Calculated properties

[PET-OMat-S (machine-learned potential)] Au2Ag2In intermetallic (#15): shear modulus (Hill average) = 20.35 GPa, Young's modulus (Hill average) = 56.90 GPa, Poisson's ratio (Hill average) = 0.398, longitudinal speed of sound in a polycrystal = 3.054 km/s, transverse speed of sound in a polycrystal = 1.258 km/s, elastic Debye temperature = 159.6 K
[SevenNet-0 (machine-learned potential)] Zn2B2SiO7 (#113): elastic constant C11 = 239.7 GPa, elastic constant C12 = 81.86 GPa, elastic constant C13 = 19.70 GPa, elastic constant C33 = 207.1 GPa, elastic constant C44 = -91.39 GPa
[rev-vdW-DF2] C3H12GaN (#160), at 4 GPa: calculated band gap = 5.2 eV
[r2SCAN] SnHg2ZnTe4 (R3m): density of states within about 0.2 eV of the Fermi level = 0.248 states/eV per atom
[r2SCAN] Nb5Cu (P4/mmm): volume = 17 Å³/atom
[r2SCAN] gallium scandium nitride (GaSc2N3) (#63), +3% biaxial strain in the (100) plane, other dimensions held: mean in-plane stress, positive in tension = 10.43 GPa
[PET-MAD-S 1.6 (machine-learned potential)] barium bismuth vanadium nitride (Ba2BiVN4) (#99): volume = 18 Å³/atom
[LAK] SrPtGa intermetallic (#198): density of states within about 0.4 eV of the Fermi level = 0.464 states/eV per atom